DFT results

At the LAK on r²SCAN geometries level, an H atom (neighbours Zn at 1.73 Å (which has 4 O), Zn at 1.76 Å (4 O), In at 2.35 Å (5 O); nearest O at 2.26 and 2.33 Å) with the most spin in its sphere at interstitial H (charge 0; as H on metal; nearest metals Zn at 1.7 Å, Zn at 1.8 Å, In at 2.4 Å, Zn at 2.5 Å and In at 3.2 Å) in amorphous form of InGaZnO4 (remark: a learned potential made the glass; this form is never the stable one in HSE06) shows a s-orbital spin population in the atom's PAW sphere of 0.184 electrons.